Simulation summary

According to r2SCAN+rVV10, the etch step (*Ge)2GeCl2 + HCl(g) → (*Ge)GeCl3 + *GeH (HCl breaking the Ge-Ge back bond; once the site has reacted with 1 HCl) on Ge(111) with a monolayer of H (one on each outermost Ge atom) (cell area 1.25 nm²) has a newly formed Ge–Cl bond distance in the product state of 2.19 angstrom and a newly formed Ge–H bond distance in the product state of 1.53 angstrom.